DFT results

Compound, Symmetry, Method, Lowest optical phonon at the zone centre (negative if imaginary) [cm⁻¹]
ordered Ba₀.₅Ca₀.₅PtGa, P-3m1, SevenNet-l3i5 (machine-learned potential), 46.26